When Ta on the Al site in wurtzite AlN in P6_3mc (neutral charge state, spin magnetic moment 2 μ_B) is calculated with PBEsol (partly with r2SCAN force constants) + T-matrix (remark: not checked against measurements; leaves out scattering by the defect's spin or reorientation), the resonant phonon-scattering frequency is 3.0 THz.

When the gas-phase dissociative electron attachment e⁻ + GaMe2(OH) → GaMe2⁻ + OH is calculated with r2SCAN-D4//ωB97X-D3(BJ) (remark: not checked against measurements), the thermochemical threshold energy at 0 K is 3.65 eV.